crystal & symmetry & case & method & peak kinetic energy of any non-PKA atom (17.2 eV recoil) [eV] \\
\hline
Si & No. 227 & primary knock-on silicon atom, PKA bonded to 4 Si, 144-atom supercell, T = 0 K, recoil about 3° off [211] and 22° from the direction to a bonded neighbor, impact parameter 0.9 Å with the Si atom 2.2 Å ahead & r²SCAN molecular dynamics & 7.9 \\